Computed values

BaSrTiSnO6 in Pmmm was studied in PBEsol (remark: doubtful: the cell and its end members may not have kept one structure), where its enthalpy of mixing ΔH_mix from the P4/mmm end members Ba₂TiSnO₆ and Sr₂TiSnO₆ equals 2.418 meV/atom.

The (1 1 1) surface of cubic strontium fluoride (10.2 Å thick film) was studied in HSE06@PBE, where its valence band maximum below the vacuum level equals 9.47 eV. Measurements on SrF2 (Fm-3m) find an ionisation energy of 10.96 eV (printed as work function, Fermi energy plus half the gap).

Cr substituting for Mo in MoAl5 in R-3c (1 in 8) was studied in PBE, where its energy of substitution equals 0.89 eV.

Within SevenNet-l3i5+D3(BJ) (machine-learned potential), a Si-on-P substitution in zinc-blende gallium(III) phosphide (site fraction 1/16) is found to have an energy of substitution of 1.22 eV.

rhombohedral Ni₃Au₂ in No. 166 was studied in SevenNet-0 (machine-learned potential), where its elastic stiffness constant C44 equals 21.98 GPa.

Within LDA (VWN), an In-on-Si substitution in orthorhombic platinum silicide (dopant: In, 25%) is found to have a density of electronic states g(E) within roughly 0.4 eV on either side of the Fermi level of 0.229 states/eV per atom.

triclinic K₈TiPbO₈ in No. 1 was studied in PBEsol, where its enthalpy of mixing ΔH_mix from the P-1 end members K₄PbO₄ and K₄TiO₄ equals 4.328 meV/atom.

A sheet of trigonal ordered Ga₀.₅Al₀.₅Te in No. 156 (2 ML) was studied in r²SCAN+D3(BJ), where its cleavage energy Ecl equals 0.25 J/m2.

A Bi-on-Ti substitution in monoclinic TiNb₂N₃ in No. 11 (site fraction 1/4) was studied in PBEsol, where its density of electronic states g(E) within roughly 0.4 eV on either side of the Fermi level equals 0.345 states/eV per atom.

Within r²SCAN+D3(BJ)-ATM, a neutral Cl monovacancy in orthorhombic VOCl (vanadium(III) oxide chloride) in No. 59 (24-atom simulation cell, +1.5% equibiaxial strain parallel to (001)) is found to have a cell spin magnetic moment of 17 μ_B and a largest on-site spin moment of 1.753 μ_B.

Within r²SCAN, the (1 0 1) surface of tetragonal BaCr₂As₂ in No. 139 (11.4 Å thick film) (remark: not the ground state) is found to have a net magnetization of 1.24 Bohr magnetons per atom.

Within PBEsol, tetragonal Na₂FeCdAs₂ in No. 115 is found to have a net magnetization of 0.57 Bohr magnetons per atom.

The (11-20) surface of hexagonal Sb₂InP₃ in No. 187 (4.7 Å thick film) was studied in PBE, where its surface energy γ equals 0.28 J/m2.

Within r²SCAN, orthorhombic CoP (cobalt monophosphide) in No. 62 is found to have a ΔEf of -0.52 eV per atom. In the lab, it shows a formation enthalpy of -34 kcal/mol (298 K).

A neutral N monovacancy (next to 1 In and 3 Sc) in trigonal ordered In₀.₅Sc₀.₅N in No. 156 (36-atom simulation cell, -1% equibiaxial strain parallel to (0001)) was studied in revPBE, where its computed widest gap in the density of states around EF equals 1.572 eV and its computed energy of the lowest unoccupied state relative to the highest occupied state equals 0.000 eV.

Within PBE, the (1 0 0) surface of tetragonal AlPO₄ (aluminium phosphate) in No. 82 (10.1 Å thick film) is found to have an electron affinity χ of 4.39 eV.